Calculated properties

[r²SCAN] AlGaSb2(001)–NiSi2 interface: interface energy = 0.85 J/m²
[r²SCAN] AlP(001)–RuZn3 interface: interface energy = 0.54 J/m²
[r²SCAN] 4H-SiC(0001)–Au3Zn interface: interface energy = 1.67 J/m²
[r²SCAN] PtPb4 on β-Ga2O3(-201): interface energy = 0.85 J/m²
[r²SCAN] 3C-SiC(110)–Cu interface: interface energy = 2.44 J/m²
[r²SCAN] 6H-SiC(000-1)–ScGa interface: interface energy = 1.34 J/m²
[r²SCAN] InAlP2(001)–YIn3 interface: interface energy = 0.09 J/m²
[r²SCAN] Si(100)–PtSi interface, with Au segregation: interface energy = 0.79 J/m²
[r²SCAN] Si(100)–Ni3Si interface, with Te segregation: interface energy = 0.95 J/m²
[r²SCAN] SiGe(110)–TaRh3 interface: interface energy = -0.39 J/m²
[r²SCAN] Si(100)–TiNi2Ga interface: interface energy = 0.35 J/m²
[r²SCAN] c-BN(110)–TaMoN interface: interface energy = 2.54 J/m²